First-principles data

Crystal	Symmetry	Theory	θD^el [K]
Pd2AlS3	Cm, #8	PET-MAD-S 1.6 (machine-learned potential)	307.4
Ca2LaInSeS3	Pm, #6	r2SCAN	276.3
CaIrAu	Imma, #74	r2SCAN	250.6
Pd4Pt5	I4/mmm, #139	PBEsol	267.4
MoCo4	C2/m	r2SCAN	422.1
Hf2MoPtSi2	Pmn21, #31	PBEsol	359.8
SrCa4Ag2	P21/m, #11	PBEsol	187.7
Sc4Tl3InSe8	R-3m, #166	PBEsol	239.7
Sr2AgZn	P4/mmm, #123	PBEsol	206.3
Sc6SiSe3S2	C2/m, #12	PBEsol	444.9
Y2NBr3	C2/m, #12	SevenNet-l3i5+D3(BJ) (machine-learned potential)	192.5
Pt6Ag2Zn	Fmmm, #69	MACE-MPA-0 (machine-learned potential)	241.6